Calculated properties

* a-Ga-Zn-O (cation ratio Ga:Zn = 1:5), O atom (neighbours Zn at 1.96 Å (which has 4 O), Zn at 1.97 Å (4 O), Zn at 1.99 Å (3 O), Zn at 2.02 Å (5 O); 2.98 Å from the defect) at interstitial H (charge -1; as H on metal; nearest metals Zn at 1.7 Å, Zn at 1.8 Å, Zn at 2.6 Å, Zn at 3.3 Å and Zn at 3.3 Å): DFT (r2SCAN) (remark: not checked against measurements; a learned potential made the glass; usually not the lowest form at this charge; without the cell's charged background, about 0.2 eV higher per unit of positive charge; with the core hole its sign may differ) initial-state O 1s binding-energy shift (relative to its element's mean in the defect-free film) 0.05 eV, initial-state O 1s binding-energy shift (relative to the same atom without the defect) -0.21 eV
* amorphous In-Ga-Zn-O (In:Ga:Zn = 1:3:6), O atom (bonded to 3 Ga at 1.83 to 2.05 Å), no defects, quench #3: DFT (r2SCAN) (remark: such values missed their lab check; a learned potential made the glass) quadrupole coupling C_Q of ¹⁷O 5.36 MHz, field-gradient asymmetry η 0.25
* vapor-phase H2NCH2CH2NH2 splitting into neutral NH2CH2CH2 and NH2 fragments, parent molecule: ethylenediamine: PBE0-D3(BJ)//ωB97X-D3(BJ) (remark: not checked against measurements) bond dissociation energy at 0 K 3.55 eV
* HfBr4 on NH-terminated TiN(111), with 1 ML NH in the next-layer N sites, associative (non-dissociative) adsorption at 1.08 nm⁻²: r2SCAN+rVV10 (remark: an idealized termination) net Bader charge on the adsorbate -0.09 e, work function change on adsorption 3.44 eV
* reaction TiCpCl2* → TiCpCl* + Cl* on Al-terminated γ-TiAl(110): optB88-vdW//rev-vdW-DF2 (remark: the same calculation in rev-vdW-DF2 missed its lab check) activation barrier from the adsorbed reactant 0.31 eV
* H-covered Ge(001)-2×1, with its top layer of Si, reaction H* + H* → H2(g) (recombinative desorption; both atoms leave one Si atom) with both atoms from the first of two neighbouring top atoms that aren't dimerised (SiH-H and SiH-H), 2.56 nm² surface cell: ωB97M-V//r2SCAN+rVV10 with a CCSD(T) cluster correction (remark: not checked against measurements) reaction energy (to the separated products) 1.94 eV, reaction energy (to the adsorbed products, before desorption) 1.86 eV, desorption energy of the gaseous product 0.08 eV
* InGaZnO4 (R3m) with W on 25% of the Ga sites (3.1×10²¹ cm⁻³), crystal with Ga and Zn in separate layers, periodic array of neutral dopants, at the undoped r2SCAN lattice, site symmetry m, no spin-orbit coupling: LAK on r2SCAN geometries (remark: not checked against measurements; another form is close in energy, and other methods may prefer it; its carriers are neither clearly free nor bound) magnetic moment per dopant 2.75 μB, magnetic moment on W 1.93 μB, magnetic moment on W's neighbors 0.19 μB
* bare Mo(110), O atom (bonded to 3 Mo of the surface) of reacted CO2 (split into O (on Mo) and CO (on Mo)), coverage 0.89 per nm²: r2SCAN ΔSCF on r2SCAN+rVV10 geometries (remark: other products may be lower) core-level O 1s binding energy (from the Fermi level, calibrated to one measured line) 530.27 eV
* AlN(10-10) with coadsorbed NH2 and H, one on each first-layer Al and N atom, respectively, C atom (in C3H9Si; bonded to 3 H and Si; one of 3 alike) of the adsorbed product of the step N-H* + SiMe3(NMe2) → N-SiMe3* + HNMe2, adsorbate coverage of 1.08 per nm²: r2SCAN on r2SCAN+rVV10 geometries (remark: the product may have lower forms) Bader charge of C (ground state) -0.68 e, Bader charge of C (with the core hole, counting its charge) -1.37 e, adsorbate's gain of Bader electrons with the core hole (which overstates the charge transfer) 0.11
* polar Pca2₁ phase of HfO2 with 3.12 cat.% Ca and compensating vacancies on 1.56% of O sites, (111)-oriented film at 0% biaxial strain, single Hf31CaO63 special quasirandom structure: r2SCAN+rVV10 mean Bader charge of Ca 1.58 e, mean Bader charge of Hf 2.73 e, mean Bader charge of O -1.37 e
* bixbyite indium(III) oxide, W at the In position (W_{In}), In site with C2 symmetry, charge state +3: DFT-PBEsol on-site force constant of W (softest direction) 33.5 eV/Å², on-site force constant of W (intermediate direction) 38.2 eV/Å², on-site force constant of W (stiffest direction) 45.1 eV/Å²
* *CCHCHCO → *CCHCHC + *O over Ni(111): harmonic transition-state theory on optB88-vdW//rev-vdW-DF2 (remark: the same calculation in rev-vdW-DF2 missed its lab check on barriers) log10 of the forward rate constant in s⁻¹ (200 °C) 1.0, log10 of the forward rate constant in s⁻¹ (300 °C) 3.1, log10 of the forward rate constant in s⁻¹ (400 °C) 4.5, log10 of the backward rate constant in s⁻¹ (300 °C, per site at unit coverages) 2.2
* cubic aluminum antimonide (F-43m), shear displacement of 1/2[1-10] across the (111) slip plane, glide-set plane: LDA on r2SCAN geometries (remark: not checked against measurements) unstable stacking fault energy (also relaxed sideways) 1127 mJ/m²
* amorphous phase of Al2O3, reaction Al-O + HCl → Al-Cl + H-O of one molecule with one Al-O bond, a single typical 1.79 Å bond between the attacked Al (bound to 4 O) and the leaving O (bound to 3 Al, angles to the bond 125° and 134°): r2SCAN+rVV10 (remark: a learned potential made the glass; the molecule falls apart with no barrier) calculated gap of the cell at Γ (in the product) 4.31 eV
* amorphous InGaZnO4, In atom (bonded to 6 O; 2.54 Å from the defect) at interstitial H (charge +1; as a hydroxyl; nearest metals In at 2.5 Å, In at 2.7 Å, Ga at 2.7 Å, Ga at 2.9 Å and In at 3.1 Å): DFT (r2SCAN) (remark: not checked against measurements; a learned potential made the glass; without the cell's charged background, about 0.2 eV higher per unit of positive charge; with the core hole its sign may differ) initial-state In 1s binding-energy shift (relative to its element's mean in the defect-free film) -0.03 eV, initial-state In 1s binding-energy shift (relative to the same atom without the defect) 0.27 eV
* β-silicon nitride (P6_3/m), interstitial Ir atom (Ir_{i}), total spin moment of 1 μB in the 0 charge state and 0 μB in the -1 charge state: hybrid DFT (HSE06) (remark: the carrier changes its orbital on the way; from an extrapolated curve; such barriers missed their lab check, and real ones can be far lower) classical capture barrier from the configuration-coordinate curves (hole capture at charge -1) 0.75 eV